{"formula": "GeP", "sg": "No. 160", "xc": "r2SCAN+rVV10", "unit cell dimension a [Å]": 3.618, "length of lattice vector c [Å]": 23.19, "density [g/cm^3]": 3.927, "avg. NN distance r_NN [Å]": 2.338, "expt.": "GeP (tetragonal high-pressure phase (distorted NaCl), quenched, I4mm): density 4.9 g/cm³ (X-ray density)"}
{"formula": "CaPdO3", "sg": "No. 182", "xc": "r2SCAN meta-GGA", "unit cell dimension a [Å]": 5.423, "length of lattice vector c [Å]": 5.312, "density [g/cm^3]": 4.774, "avg. NN distance r_NN [Å]": 2.085}
{"formula": "MoSbBi", "sg": "No. 139", "case": "at 1 GPa", "xc": "rVV10", "unit cell dimension a [Å]": 3.280, "length of lattice vector c [Å]": 28.92, "density [g/cm^3]": 9.110, "avg. NN distance r_NN [Å]": 2.919, "minimum first-shell coordination distance d_min of Bi [Å]": 3.108, "longest Bi bond length in the first coordination shell [Å]": 3.280}
{"formula": "InGaAl4N3P3", "sg": "No. 8", "case": "+3% uniaxial strain along [100]", "xc": "r2SCAN meta-GGA", "unit cell dimension a [Å]": 19.10, "cell length b [Å]": 3.523, "length of lattice vector c [Å]": 5.715, "density [g/cm^3]": 3.691, "avg. NN distance r_NN [Å]": 2.054, "minimum first-shell coordination distance d_min of In [Å]": 2.211}
{"formula": "Na4ZnAs2", "sg": "R-3m", "xc": "HSE06 hybrid DFT", "unit cell dimension a [Å]": 5.108, "length of lattice vector c [Å]": 25.30, "density [g/cm^3]": 2.677, "avg. NN distance r_NN [Å]": 2.698, "minimum first-shell coordination distance d_min of As [Å]": 2.301, "longest As bond length in the first coordination shell [Å]": 2.301}
{"formula": "Bi4As2Se3", "sg": "No. 164", "case": "-1% uniaxial strain along [1-100]", "xc": "HSE06+D3", "unit cell dimension a [Å]": 4.127, "length of lattice vector c [Å]": 16.85, "density [g/cm^3]": 8.119, "avg. NN distance r_NN [Å]": 2.861, "minimum first-shell coordination distance d_min of Se [Å]": 2.819, "longest Se bond length in the first coordination shell [Å]": 3.074}
{"formula": "ordered Ba0.5Sr0.5I0.5Cl1.5", "sg": "No. 160", "xc": "r2SCAN meta-GGA", "unit cell dimension a [Å]": 5.028, "length of lattice vector c [Å]": 29.17, "density [g/cm^3]": 3.574, "avg. NN distance r_NN [Å]": 3.070}
{"formula": "Cr2Co", "sg": "No. 227", "xc": "r2SCAN meta-GGA", "unit cell dimension a [Å]": 6.457, "density [g/cm^3]": 8.038, "avg. NN distance r_NN [Å]": 2.414, "minimum first-shell coordination distance d_min of Cr [Å]": 2.283, "longest Cr bond length in the first coordination shell [Å]": 2.283}
{"formula": "ScAuGe", "sg": "No. 216", "case": "-1.6% uniaxial strain along [111]", "xc": "r2SCAN meta-GGA", "unit cell dimension a [Å]": 6.223, "density [g/cm^3]": 8.671, "avg. NN distance r_NN [Å]": 2.671, "minimum first-shell coordination distance d_min of Sc [Å]": 2.684, "longest Sc bond length in the first coordination shell [Å]": 2.699, "mean strain normal to the load axis [%]": 0.426}
{"formula": "Mg2PbSiSb4", "sg": "No. 82", "xc": "r2SCAN meta-GGA", "unit cell dimension a [Å]": 6.491, "length of lattice vector c [Å]": 12.62, "density [g/cm^3]": 4.816, "avg. NN distance r_NN [Å]": 2.688, "minimum first-shell coordination distance d_min of Si [Å]": 2.587, "longest Si bond length in the first coordination shell [Å]": 2.587}
{"formula": "InB4P2Sb3", "sg": "No. 160", "case": "at 4 GPa", "xc": "r2SCAN meta-GGA", "unit cell dimension a [Å]": 3.644, "length of lattice vector c [Å]": 45.62, "density [g/cm^3]": 5.557, "avg. NN distance r_NN [Å]": 2.128, "⟨d_NN⟩ (B site, 4-fold coordination) [Å]": 2.192}
{"formula": "Ca2PtP", "sg": "No. 38", "xc": "r2SCAN meta-GGA", "unit cell dimension a [Å]": 4.323, "cell length b [Å]": 4.326, "length of lattice vector c [Å]": 9.818, "density [g/cm^3]": 5.539, "avg. NN distance r_NN [Å]": 2.649}
{"formula": "ordered KI0.25Cl0.25Br0.5", "sg": "No. 82", "case": "+2.25% biaxial strain in the (001) plane", "xc": "DFT (PBEsol)", "unit cell dimension a [Å]": 7.615, "density [g/cm^3]": 2.036, "avg. NN distance r_NN [Å]": 3.100, "minimum first-shell coordination distance d_min of Br [Å]": 3.147, "longest Br bond length in the first coordination shell [Å]": 3.179}
{"formula": "TiMoGe2Si2", "sg": "No. 22", "xc": "r2SCAN meta-GGA", "unit cell dimension a [Å]": 4.754, "cell length b [Å]": 8.500, "length of lattice vector c [Å]": 8.651, "density [g/cm^3]": 6.560, "avg. NN distance r_NN [Å]": 2.547, "Mo–neighbour distance averaged over the 10 closest atoms [Å]": 2.713}
{"formula": "CuPtF6", "sg": "No. 148", "xc": "r2SCAN meta-GGA", "unit cell dimension a [Å]": 4.943, "length of lattice vector c [Å]": 13.75, "density [g/cm^3]": 6.379, "avg. NN distance r_NN [Å]": 1.957}
{"formula": "CuAl2Se3I", "sg": "No. 8", "case": "at 8 GPa", "xc": "r2SCAN meta-GGA", "unit cell dimension a [Å]": 12.55, "cell length b [Å]": 3.757, "length of lattice vector c [Å]": 6.677, "density [g/cm^3]": 5.149, "avg. NN distance r_NN [Å]": 2.357, "minimum first-shell coordination distance d_min of Al [Å]": 2.330}